DFT results

bismuth ferrite (Pm) by r²SCAN => average on-site plus induced spin moment μ_s per Fe 4.77 Bohr magnetons
Sr5FeMo4O15 (P1) by r²SCAN => average on-site plus induced spin moment μ_s per Fe 4.48 Bohr magnetons
Zr3Ti2Rh3 (Immm) by r²SCAN => average on-site plus induced spin moment μ_s per Ti 0.59 Bohr magnetons
NbVO4 (P2_1/c) by r²SCAN+U => average on-site plus induced spin moment μ_s per V 2 Bohr magnetons
Ba2MnSbO6 (Fm-3m) by r²SCAN => average on-site plus induced spin moment μ_s per Mn 3.99 Bohr magnetons
Y4GeAs2 (I-42d) by r²SCAN => average on-site plus induced spin moment μ_s per Y 0.47 Bohr magnetons
MnC6H2O4N2·2H2O (P-1) by r²SCAN+rVV10 => average on-site plus induced spin moment μ_s per Mn 5 Bohr magnetons
MnRu2 (Cmcm) by r²SCAN => average on-site plus induced spin moment μ_s per Mn 2.55 Bohr magnetons
NbCoRu2 (P4/mmm) by r²SCAN => average on-site plus induced spin moment μ_s per Co 1.22 Bohr magnetons
SrCoRuO5 (C2/c) by r²SCAN => average on-site plus induced spin moment μ_s per Co 3.51 Bohr magnetons, average on-site plus induced spin moment μ_s per Ru 2.51 Bohr magnetons
LiNiPdF6 (P4_2nm) by r²SCAN+U => average on-site plus induced spin moment μ_s per Ni 2 Bohr magnetons, average on-site plus induced spin moment μ_s per Pd 1 Bohr magnetons
PbEu2I6 (R-3m) by r²SCAN+U => average on-site plus induced spin moment μ_s per Eu 6.96 Bohr magnetons
BaFeSn2F8 (P-1) by r²SCAN+U => average on-site plus induced spin moment μ_s per Fe 4 Bohr magnetons
ZrCoGe (P4/nmm) by r²SCAN => average on-site plus induced spin moment μ_s per Co 0.88 Bohr magnetons
MgMnTe2 (P-4m2) by r²SCAN => average on-site plus induced spin moment μ_s per Mn 4.89 Bohr magnetons
RaMn2As2 (I4/mmm) by r²SCAN => average on-site plus induced spin moment μ_s per Mn 4.49 Bohr magnetons